In3AlGaP5 (space group Pm) / AM05 (remark: doubtful: it includes the strain energy of another functional's geometry) / alloy formation enthalpy from the R3m parent compounds In3Al2P5 and In3Ga2P5: 0.694 meV per atom